DFT results

Calculations on an In atom (bonded to 4 O at 2.04 to 2.16 Å) in amorphous indium gallium oxide with an atomic In:Ga ratio of 1:2 (defect-free quenched configuration #4) with r2SCAN with semicore states (remark: such values missed their lab check, which had only other elements; a learned potential made the glass) yield a C_Q (e²qQ/h) of ¹¹⁵In of -233 MHz.

With PBEsol ΔSCF on r2SCAN+rVV10 geometries, we obtain for an N atom (in H8NSi3; bonded to 3 Si) of reacted trisilylamine (split into H8NSi3 (on Cu and O) and H (on Cu)) on bare Cu2O(111) (coverage 0.81 per nm²) (remark: its lab check passed, but had no case like this; another termination may be more stable; the surface is metastable, as it has a lower form; other products may be lower) an E<sub>B</sub>(N 1s) (adsorbate-free surface E<sub>vac</sub> = 0, calibrated to one experimental line) of 403.33 eV.

Calculations on an added Sc atom in ScAl in Pm-3m (having taken the site of one Al, which it pushed off) with DFT-PBEsol (remark: may depend on the cell's size; it's magnetic in only some functionals) yield a local magnetic moment of the Sc defect atom, positive when parallel to the cell's total moment of 0.00 μ_B.

With rev-vdW-DF2, we obtain for an ordered monolayer of the carboxylic acid C19H38O2 (R-COOH → RCOO* + H*, R = octadecyl, H* on a surface anion) on bare rutile SnO2(110) (3.11 molecules per nm², 2 per cell) (remark: not checked against measurements; sensitive to the slab's thickness) a grafting energy per molecule from the vapour onto the ungrafted surface (favourable when negative) of -3.76 eV and an area-normalized reaction energy with respect to the uncoated substrate and the vapor (negative values favorable) of -11.7 eV/nm².

Calculations on planar-constrained hexagonal h-AlN with 8.33% of the cations replaced by Ca and 8.33% by Zr (in-plane lattice fixed to that of wurtzite (0001) at -2% biaxial strain, one Al<sub>40</sub>Ca<sub>4</sub>Zr<sub>4</sub>N<sub>48</sub> special quasirandom structure) with r2SCAN+rVV10 (remark: the same calculation in HSE06 missed its lab check) yield a theoretical bandgap energy (counting any defect levels) of 2.19 eV.

Calculations on a single Al adatom at an A step (with a square microfacet) of Pd(111) with transition-state theory on PBEsol (remark: the same calculation in r2SCAN+rVV10 missed its lab check on barriers; the adatom is metastable, as it's lower once it enters or rearranges the surface) yield a step-down hop rate per path at 25 °C of 140 s⁻¹, a step-down hop rate per path at 100 °C of 18000 s⁻¹, a step-down hop rate per path at 250 °C of 4.8e+06 s⁻¹ and a step-down hop rate per path at 400 °C of 1e+08 s⁻¹.

With DFT-r2SCAN, we obtain for an O atom (bonded to 2 In and 1 Ga; 2.43 Å from the defect) at an O vacancy holding two H (charge 0; as two H on metals; the missing O was bonded to 3 In and 1 Ga; nearest metals In at 2.1 Å, Ga at 2.2 Å, In at 2.4 Å, In at 2.4 Å and Ga at 3.7 Å) in amorphous phase of In-Ga-Zn-O with 3:2:1 cation stoichiometry (remark: such values missed their lab check; a learned potential made the glass) a ¹⁷O NMR quadrupolar coupling parameter C_Q of 4.83 MHz and a quadrupole asymmetry parameter η of 0.38.

With DFT-HSE06, we obtain for the gold-bismuth pair (Au<sub>Si</sub>–Bi<sub>Si</sub>) in silicon-I (charge +1, spin 3/2, about C3v symmetry, nucleus: Bi with 3 Si at 2.62 Å and 1 Au at 2.75 Å, part of the defect, 2.75 Å from the atom with the most spin) (remark: the ground state is unsure; the isotropic part lacks core polarization) an isotropic hyperfine constant a<sub>iso</sub> of bismuth-209 of 647 MHz and an anisotropic ²⁰⁹Bi hyperfine constant b (A∥ = a + 2b) of 87.0 MHz.

Calculations on Ti diffusion along the Σ3 (111)[1-10] symmetric tilt grain boundary in fcc Ir with DFT-PBEsol (remark: the same calculation in r2SCAN missed its lab check) yield a Ti_Ir–V_Ir pair migration barrier along [1-10] of 2.65 eV and a Ti_Ir–V_Ir pair migration barrier along [11-2] of 2.65 eV.

With LDA on r2SCAN+rVV10 geometries, we obtain for a freestanding (001)-oriented monoclinic HfO<sub>2</sub> (P21/c) thin film with a thickness of 6 cation layers (p(2×1), clean surfaces, 1 substitutional La at Hf sites with 1 F at O sites per 53 Å² cell, dopants in the surface cation layer) (remark: the same calculation in r2SCAN+rVV10 missed its lab check) an energy of segregation from the slab's innermost layers (negative when energetically favourable) of -2.994 eV per La.

With r2SCAN-D4//ωB97X-D3(BJ), we obtain for the gas-phase ion-pair formation e⁻ + AsH(NEtMe)2 → As(NEtMe)2⁺ + H⁻ + e⁻ (remark: not checked against measurements) a thermochemical threshold at 0 K of 7.72 eV.

Calculations on an O vacancy near the interface of amorphous Al<sub>2</sub>O<sub>3</sub> on bixbyite In<sub>2</sub>O<sub>3</sub>(001) (5.2 Å from interface 1 on the amorphous Al<sub>2</sub>O<sub>3</sub> side) with TASK (remark: one site in one model; shallow levels aren't counted; the defect moves or rebonds away from this site; a lower structure may be missing) yield an energetically favored defect charge across the full bandgap of bixbyite In<sub>2</sub>O<sub>3</sub> of 2 e.

Calculations on interstitial C in monoclinic HfO2 in P21/c (neutral) with r2SCAN + T-matrix (remark: not checked against measurements; the host's anharmonic force constants fit less well than usual; its structure depends on the supercell's size) yield a lowest phonon resonance frequency (sharp or broad resonance) in the scattering phase shifts of 5.3 THz.

With HSE06 on r2SCAN+rVV10 geometries, we obtain for tetragonal HfO<sub>2</sub> in P42/nmc with Al at 6.25% and Gd at 6.25% of the cation sites and O vacancies at 3.12% of the O sites for charge neutrality (no applied stress, one SQS realization with cell contents Hf<sub>28</sub>Al<sub>2</sub>Gd<sub>2</sub>O<sub>62</sub>) (remark: not checked against measurements; the polar phase is strongly distorted; the tetragonal cell is distorted, and is tetragonal only on average; 4f levels left out) a highest occupied electronic level measured from that of the polar Pca2_1 structure, with energies lined up at the anions of -0.02 eV and an E<sub>CBM</sub> − E<sub>CBM</sub>(polar Pca21 phase), aligned at the anions of 0.11 eV.

Calculations on a Zn atom (bonded to 4 O; 1.97 Å from the defect) at an O vacancy (charge +2; the missing O was bonded to 1 Ga and 2 Zn; nearest metals Zn at 2.0 Å, Ga at 2.0 Å, Zn at 2.2 Å, Ga at 3.2 Å and Zn at 3.2 Å) in amorphous Ga-Zn oxide (Ga:Zn = 1:2) with LAK on r2SCAN geometries (remark: such values missed their lab check; a learned potential made the glass; includes a lasting rearrangement of the glass) yield a ⁶⁷Zn quadrupole coupling constant (C_Q) of -20.0 MHz.

Calculations on a missing oxygen atom with 2 added fluorine atoms near the interface of o-Hf<sub>0.5</sub>Zr<sub>0.5</sub>O<sub>2</sub>(100) on a-Al<sub>2</sub>O<sub>3</sub> (0.0 Å from interface 1 on the amorphous Al<sub>2</sub>O<sub>3</sub> side) with TASK (remark: one site in one model; a metastable level in HSE06; the glass itself may hold the carrier; includes a wider rearrangement of the stack; the same calculation in HSE06 missed its lab check) yield an E(+1/0) − E<sub>v</sub>, orthorhombic Hf<sub>0.5</sub>Zr<sub>0.5</sub>O<sub>2</sub> of 0.65 eV.

With r2SCAN+rVV10, we obtain for polar orthorhombic (Pca21) Hf0.5Zr0.5O2 with Er on 6.25% of the cation sites and compensating vacancies on 1.56% of the O sites ((111) film at +2% biaxial strain, one quasi-random Hf15Zr15Er2O63 cell, uniform polarization reversal with oxygen crossing the cation planes, through Pbcm) (remark: 4f levels left out) a V<sub>TS</sub> per cation of 34.05 Å^3 and a theoretical bandgap energy (at the transition state) of 3.88 eV.

Calculations on an In atom (neighbours O at 2.07, 2.15, 2.19, 2.29 and 2.32 Å; H at 1.86 Å; nearest metal In at 3.13 Å; 1.86 Å from the defect) at an O vacancy with one H 3.2 Å away (charge -1; as H on metal; the missing O was bonded to 4 In; the metals nearest to the vacant site are In at 1.8 Å, In at 1.8 Å, In at 2.4 Å, In at 3.8 Å and In at 3.8 Å) in amorphous indium gallium oxide with an atomic In:Ga ratio of 3:1 with r2SCAN ΔSCF (remark: not checked against measurements; a learned potential made the glass; metals trap two of the electrons, and in HSE06 such forms are almost never as stable as charge +1; without the cell's charged background, about 0.2 eV higher per unit of positive charge) yield an In 3d binding energy relative to the average for indium in the defect-free film of -0.42 eV.

With r2SCAN+rVV10, we obtain for a surface Al atom (bonded to 9 Al, and to C of the adsorbate; 0.2 Å above the adsorbate-free surface's top heavy atom; one of 2 alike) beside intact adsorbed CF2 on bare Al(111) (coverage 0.91 per nm²) (remark: at best metastable, as a reacted form is lower) a shortest Al–Al bond length of 2.79 angstrom, a d<sub>max</sub>(Al–Al) of 2.98 angstrom and an Al–C bond length to the adsorbate of 2.10 angstrom.

Calculations on interstitial oxygen near the interface between amorphous HfO<sub>2</sub> and the underlying amorphous In<sub>3</sub>GaZn<sub>2</sub>O<sub>8</sub> (interface 2, 0.5 Å into a-In<sub>3</sub>GaZn<sub>2</sub>O<sub>8</sub>, bonds to 1 Hf + 1 O + 2 Zn (q = 0) and to 2 Hf + 1 Zn (q = -2)) with DFT-HSE06 (remark: one site in one model; includes a wider rearrangement of the stack; the defect moves or rebonds away from this site; this method missed its lab check) yield an effective correlation energy U_eff at charge state -1 of -1.18 eV.

Calculations on SnO<sub>2</sub> (P42/mnm) with a substitutional vanadium concentration of 1.1×10²¹ cm⁻³ (4.17% of the tin positions) (neutral dopants on a regular lattice, r2SCAN cell of the dopant-free crystal, SOC off) with HSE06 on r2SCAN geometries (remark: not checked against measurements) yield a mean energy of the second-lowest minority-spin V d level in the conduction band above the valence band edge of 5.00 eV, an E<sub>min</sub> − E<sub>VBM</sub> of the second-lowest minority-spin V d level in the conduction band of 4.78 eV, an upper edge of the second-lowest spin-minority V d level lying in the CB, above E<sub>VBM</sub> of 5.09 eV, an occupation of the second-lowest minority-spin V d level in the CB of 0.0 % and a V-projected weight of the second-lowest minority-spin V d level in the conduction band of 62 %.

With DFT-r2SCAN, we obtain for molybdenum incorporated on the zinc sublattice (Mo<sub>Zn</sub>) in zinc orthostannate in P4<sub>1</sub>22 (at the 4a Wyckoff position with 6 O nearest neighbours, average distance 2.13 Å) (remark: a lower state may be missing; the spin is unsure) an on-site magnetic moment of Mo in the +1 charge state, integrated over the PAW sphere of 2.54 μ_B.

Calculations on H/Rh(100) with 27.9 H atoms nm⁻² adsorbed on the originally clean surface (in-plane supercell area: 1.15 nm2) with r2SCAN+rVV10 (remark: its electronic state is in doubt; r2SCAN+rVV10's magnetism here may be an artefact; this method missed its lab check on level shifts) yield a work function of 4.98 eV and a Φ(modified) − Φ(unmodified) of -0.22 eV.

With DFT-PBEsol, we obtain for Sn at the coincidence interface of Ru(0001) with Si-terminated 3C-SiC(111) (one solute atom per 0.76 nm², matched at 4:3 surface cells, rotated by 30°, SiC strained by 1.4% and 1.4%) (remark: the same calculation in r2SCAN missed its lab check; an idealized interface, with no sites tried inside the SiC) a Rice-Wang strengthening energy per solute atom (positive = strengthening, negative = embrittling), solute remaining on the Ru surface of -1.77 eV.

Calculations on a Zn atom (with a share of the trapped electrons; neighbours O at 1.91 and 1.99 Å; nearest metal Zn at 2.43 Å; 1.3 Å from the defect) at an O vacancy (charge 0; the missing O was bonded to 1 In and 3 Zn; nearest metals Zn at 1.3 Å, Zn at 1.5 Å, Zn at 2.1 Å, In at 2.6 Å and In at 3.4 Å) in amorphous indium zinc oxide with an atomic In:Zn ratio of 1:5 with LAK ΔSCF on r2SCAN geometries (remark: not checked against measurements; a learned potential made the glass; includes a lasting rearrangement of the glass) yield a Zn 2p binding energy relative to the average for zinc in the defect-free film of 0.38 eV.

With DFT-r2SCAN, we obtain for V on Ru's site in amorphous Ru46W28N26 (mean over sites) (remark: not checked against measurements; a learned potential made the glass; some hops don't start from their lowest state; some hops differ from the host atom's; only 2 sites gave a value; sites were chosen for an easy hop of the host's atom) a vacancy binding energy, E<sub>b</sub>, with a neighbouring Ru vacancy (positive if attractive) of 0.07 eV.

Calculations on the reaction Mo(CH2CHCH2)Cp(CO)2* → MoCp(CO)2* + CH2CHCH2* on Mo(110) precovered with 9.1 NH per nm² (periodic surface cell of 1.75 square nanometres) with harmonic transition-state theory on optB88-vdW//rev-vdW-DF2 (remark: the same calculation in rev-vdW-DF2 missed its lab check on clean surfaces' barriers; the layer has a lower arrangement that the search missed; the layer rearranges into a higher form than its reference, and a lower one may exist; the barrier may be far too high, as the top wasn't joined to the reactant; no saddle, as the path falls straight to the products; may be too fast, as any rise to the separated fragments isn't counted) yield a log₁₀ of the forward rate constant k<sub>f</sub> (s⁻¹) at 200 °C of 9.3, a log₁₀ of the forward rate constant k<sub>f</sub> (s⁻¹) at 300 °C of 10.0, a log₁₀ of the forward rate constant k<sub>f</sub> (s⁻¹) at 400 °C of 10.4 and a log10 of the probability of reaction per impinging gas molecule at 300 °C, provided the layer does not block it of 0.0.

With BEEF-vdW on rev-vdW-DF2 geometries, we obtain for an ordered monolayer of the carboxylic acid C8H8O2 (R-COOH → RCOO* + H*, R = benzyl, H* on a surface anion) on bare rutile TiO2(110) (remark: not checked against measurements; sensitive to the slab's thickness; a small difference, which magnifies errors; at one density or more, not every molecule is bonded to the surface; at one density or more, protons moved, so the layer isn't quite the equation's product) a ΔE per added molecule (3.49 → 5.23 molecules/nm², ΔE < 0 favorable) of 0.2 eV.

Calculations on an In atom (neighbours O at 2.10, 2.11, 2.21, 2.25 and 2.35 Å; nearest metal Zn at 3.09 Å; 2.03 Å from the defect) at an O vacancy with one H 3.6 Å away (charge 0; as H on metal; the missing O was bonded to 3 In; the metals nearest to the vacant site are In at 2.0 Å, In at 2.0 Å, In at 2.7 Å, In at 3.4 Å and In at 3.5 Å) in amorphous indium zinc oxide with an atomic In:Zn ratio of 2:1 with DFT-r2SCAN (remark: a learned potential made the glass; it may ionize in a larger cell; this form is never the stable one in HSE06) yield an atomic s spin population ρ<sub>s</sub> in the PAW sphere of 0.024 electrons, a p-projected spin density integrated over the atomic PAW sphere of 0.020 electrons and a d-orbital spin population in the atom's PAW sphere of 0.007 electrons.

With harmonic transition-state theory on r2SCAN+rVV10//rev-vdW-DF2, we obtain for Ni(iPr-amd)2* -> Ni(CH<sub>3</sub>CH(CH<sub>3</sub>)NC(CH<sub>3</sub>)NC(CH<sub>3</sub>)CH<sub>3</sub>)(iPr-amd)* + H* on NiAl(110) (Al/Ni termination) precovered with 7.3 CH<sub>3</sub> per nm² (1.64 nm² cell, iPr-amd: N,N'-diisopropylacetamidinate) (remark: the same calculation in rev-vdW-DF2 missed its lab check on clean surfaces' barriers; may be too fast, as any rise to the separated fragments isn't counted) a log₁₀ of the forward rate constant k<sub>f</sub> (s⁻¹) at 200 °C of -1.3, a log₁₀ of the forward rate constant k<sub>f</sub> (s⁻¹) at 300 °C of 1.1, a log₁₀ of the forward rate constant k<sub>f</sub> (s⁻¹) at 400 °C of 2.7 and a log10 of the probability of reaction per impinging gas molecule at 300 °C, provided the layer does not block it of -7.8.

Calculations on S migration by the interstitial mechanism in Co in Fm-3m (ferromagnetic) with PBEsol + harmonic transition-state theory on rescaled RPBE geometries and vibrations (remark: not checked against measurements; most of the impurity would be trapped at vacancies, so a measured diffusivity would be lower) yield a log10 diffusivity (m²/s, T = 100 °C) of -24.6, a log10 diffusivity (m²/s, T = 400 °C) of -16.1, a log10 diffusivity (m²/s, T = 800 °C) of -12.1, an apparent activation energy of the diffusion coefficient at 400 °C of 1.41 eV and a log₁₀[D₀/(m² s⁻¹)] at 400 °C of -5.5.

Calculations on substitutional Sn on the Si site 2.8 Å below the Si/Ti-terminated C54-TiSi<sub>2</sub>(131) surface (unit cell with a < b < c) with RPBE on rescaled rev-vdW-DF2 geometries (remark: the same calculation in rev-vdW-DF2 missed its lab check on pure metals) yield a formation energy of substitutional Sn on the Si site (relative to bulk solid α-Sn and Si) of 1.49 eV and a segregation energy relative to the equivalent site 4.6 Å below the surface (negative if this site is favored) of 0.06 eV.